Simulation summary

Pd8AuIn2 in Immm by HISS -> calculated band gap 0.00 eV
Sr3CaFe4O12 in Amm2, V_Sr[0] center (site 3 of 3), 40 atoms/cell by r2SCAN+rVV10 -> density of states within about 0.4 eV of the Fermi level 0.204 states/eV per atom, spin polarisation near the Fermi level -5.55 %, largest spin moment on one atom 3.172 μB
Pt2ZnGe2 in P-3m1 by r2SCAN+SOC -> formation energy -0.30 eV per atom
AlB2-type HfB2 in P6/mmm, W substituting for Hf, 1 in 8 by TM -> density of states within about 0.4 eV of the Fermi level 0.159 states/eV per atom
BiSb2GaSe6 in Cm, two-dimensional crystal, 2-layer slab by r2SCAN+rVV10 (remark: doubtful) -> electron affinity 5.07 eV
V5Sn in Cmmm by r²SCAN -> density of states within about 0.4 eV of the Fermi level 0.888 states/eV per atom
AgSnBi in I4mm, (100) surface, 8.4 Å film by HISS (remark: doubtful: it includes the strain energy of another functional's geometry) -> surface energy 0.47 J/m²
RuPtZnAl in F-43m, Zn_Ru[0] center, 32 atoms/cell by r2SCAN+SOC -> density of states within about 0.4 eV of the Fermi level 0.239 states/eV per atom
(110) MgPd2Ga surface in Fm-3m, film 8.7 angstroms in thickness by BLYP -> work function 3.82 eV
Zr5Zn2Sn in Fmmm, Zr_Zn[0] center, 32 atoms/cell by LDA -> density of states within about 0.4 eV of the Fermi level 1.156 states/eV per atom
AgCu7, slab model of the (100) surface, approximately 7 Å thick by mBEEF (remark: doubtful) -> work function 4.43 eV
CrPd2Au6 in C2/m, (100) surface, 11.5 Å film by HSE06 (remark: not the ground state) -> calculated band gap 0.00 eV
Ga2Al5Sb7 in R3m, V_Al[0] center (site 4 of 5), 42-atom simulation cell, with respect to the elemental phases by PBEsol (remark: doubtful) -> formation energy 2.27 eV
KLaTi2O6 in P4/mmm, neutral Ti vacancy, 40-atom cell, from the pure elements by r²SCAN -> formation energy 15.80 eV
Sr3Pt4Ge2 in C2/m, K substituting for Sr (12-fold site), 1 in 9 by HSE06 -> substitution energy 1.89 eV
TaWReS6, two-dimensional crystal by TM -> ionization potential 5.69 eV